Computed values

* reaction CH3CH2OH* + I* → CH3CH2O* + HI* on the Mo(110) surface: optB88-vdW//rev-vdW-DF2 (remark: the same calculation in rev-vdW-DF2 missed its lab check) ETS − EIS, with the reactants adsorbed separately as the initial state 1.19 eV